ωB97M-V//ωB97X-D3(BJ) run on gas-phase dissociation WO2(NEtMe)2 → WO2(NEtMe) + NEtMe (remark: not checked against measurements) finished: bond dissociation energy (BDE) at 0 K = 3.79 eV